- perovskite phase of KTaO₃, (001) film at +1% biaxial strain, space group Amm2: GGA-PBEsol (remark: not checked against measurements) strain energy relative to the unstrained cell 16.2 meV per formula unit, average in-plane stress (tensile positive) 3.5 GPa
- TiO₂(101) (anatase, initially bare) after HBr adsorption to a surface coverage of 3.4 per square nanometer, removal of one surface atom as H2O(g), simulation cell with a 1.16 nm² cross-section parallel to the surface: rev-vdW-DF2//r²SCAN+rVV10 (remark: not checked against measurements; an upper bound) removal energy at the easiest site found, with any ligands taken from the surface 1.27 eV
- zinc blende GeSi in F4̄3m, Sb incorporated on the Ge sublattice (SbGe), ordered model, q = +1, n_def = 1×10²⁰ cm⁻³, without phonon-carrier scattering: HSE06 (partly with r²SCAN force constants) + T-matrix and Boltzmann transport (remark: the same calculation in r2SCAN missed its lab check on dopants that give free carriers; the real, disordered material conducts heat much less well) lattice contribution to the thermal conductivity at 200 K 113 W/mK, lattice contribution to the thermal conductivity at 400 K 62.9 W/mK, lattice contribution to the thermal conductivity at 600 K 45.1 W/mK
- CH₂CCHC/Co(0001): rev-vdW-DF2 shortest interfacial C–Co bond, adsorbate C to surface Co 1.85 Å, longest intra-adsorbate C-C bond length 1.44 Å, C–H bond length in the adsorbate 1.10 Å
- Li2AuSn in F-43m, r2SCAN structure: r²SCAN average Fermi velocity 11.4 ×10⁵ m/s
- clean silicon (001) surface with a 2×1 reconstruction, reaction C2H4(g) → C2H4* (addition to dangling bonds; one C atom bonds to each site) at neighbouring atoms of two dimers in one row (bare Si and bare Si), cell cross-section 2.36 nm² parallel to the surface: r²SCAN+rVV10 (remark: this method missed its lab check on barriers; a state with two lone dangling bonds may have a lower, spin-polarized form) energy barrier measured from the adsorbed state 0.19 eV, saddle-point energy relative to the separated reactants -0.66 eV, reverse barrier 1.62 eV
- alpha-quartz silicon(IV) oxide in P3₂21, Sc incorporated on the Si sublattice (ScSi), charge 0, spin 1/2, about C1 symmetry, nucleus: Si with 4 O at 1.59 to 1.63 Å, 4.18 Å from the atom with the most spin: HSE (remark: HSE06, which gave the structure, may spread the hole too far) atomic spin population (Voronoi partitioning) 0.000 electrons, PAW-sphere p spin population of the atom -0.001 electrons, d-orbital spin population in the atom's PAW sphere 0.001 electrons
- the gas-phase dissociative ionization e⁻ + CoCl3 → CoCl2 + Cl⁺ + 2 e⁻: PBE0-D3(BJ)//ωB97X-D3(BJ) (remark: not checked against measurements) thermodynamic energy threshold E_thr at 0 K 14.91 eV
- bare W(110) surface, MoOCl4 adsorbed on a full inhibitor layer of (dimethylamino)trimethylsilane (bound by SiMe3(NMe2) → SiC5H14N* + ½ H2; 2.0 per nm²), less one molecule per cell,, cell footprint 1.48 nm²: rev-vdW-DF2//r²SCAN+rVV10 (remark: not checked against measurements) adsorption energy of the intact molecule, negative when bound -5.37 eV
- gas-phase dissociative electron attachment e⁻ + RhCp(N2) → Rh(N2) + Cp⁻: PBE0-D3(BJ)//ωB97X-D3(BJ) (remark: not checked against measurements; a ground state's spin is unsure) thermodynamic energy threshold E_thr at 0 K 1.39 eV
- the gas-phase reaction InBr3(NHMe2) → InBr3 + HNMe2: a collision-limit estimate on r²SCAN-D4//PBE0-D3(BJ) (remark: not checked against measurements) upper bound on log10(k∞/s⁻¹) at 200 °C 3.6, upper bound on log10(k∞/s⁻¹) at 300 °C 6.2, upper bound on log10(k∞/s⁻¹) at 400 °C 8.0
- gas-phase dissociation AlMe2(SMe)⁻ → AlMe(SMe)⁻ + CH3: ωB97M-V//ωB97X-D3(BJ) (remark: not checked against measurements) D(0 K) 2.16 eV